First-principles data

Calculations on an O atom (bonded to 3 In and 1 Ga; 3.25 Å from the defect) at an O vacancy holding one H (charge -1; as H on metal; the missing O was bonded to 1 In, 2 Ga and 1 Zn; nearest metals Zn at 1.8 Å, Ga at 2.2 Å, Ga at 2.4 Å, In at 2.5 Å and Ga at 2.9 Å) in amorphous InGaZnO4 with r²SCAN (remark: such values missed their lab check; a learned potential made the glass; it may ionize in a larger cell; metals trap two of the electrons, and in HSE06 such forms are almost never as stable as charge +1; includes a lasting rearrangement of the glass) yield a ¹⁷O NMR quadrupolar coupling parameter C_Q of 3.61 MHz and an asymmetry ηQ of the quadrupole coupling tensor of 0.76.